Calculated properties

## a free-standing (110) film of 4 cation layers cut from non-polar orthorhombic (Pbcn) ZrO2, indexed on a 5.0 × 5.6 × 5.2 Å cell, bare
r2SCAN+rVV10 results
remark: not checked against measurements; the Pbcn crystal isn't quite a minimum; it may have no barrier to the lower form; only metastable; the k-mesh can miss a band edge
χ (bulk CBM, two-surface average): 1.52 eV

## vacuum-separated Hf$_{0.5}$Zr$_{0.5}$O$_2$ (001) slab containing 8 cation layers and constructed from the monoclinic structure (space group P21/c), bare, with alternating planes of hafnium and zirconium
one-shot HSE06 on r2SCAN+rVV10 orbitals and geometries results
remark: not checked against measurements; the k-mesh can miss a band edge
electron affinity χ referenced to the bulk CBM on the side with the higher vacuum level: 2.97 eV
depth of the bulk conduction band minimum below vacuum on the lower-vacuum-level side: 2.80 eV

## a free-standing (111) film of 4 cation layers cut from non-polar orthorhombic (Pbcn) HfO2, indexed on a 4.9 × 5.7 × 5.2 Å cell, bare
r2SCAN+rVV10 results
remark: not checked against measurements; it may have no barrier to the lower form; only metastable; the k-mesh can miss a band edge
χ (bulk CBM, two-surface average): 2.47 eV

## unsupported (100) slab of rutile TiO$_2$ (space group P42/mnm) containing 6 cation layers, (2×2) surface cell of 54 Å², 1 NH$_3$ adsorbed per side
one-shot HSE06 on r2SCAN+rVV10 orbitals and geometries results
remark: not checked against measurements; sensitive to the arrangement of H; one-shot gaps come out too wide in this compound; the k-mesh can miss a band edge
mean electron affinity of the two faces: 3.21 eV
theoretical energy band gap (counting any surface states): 4.16 eV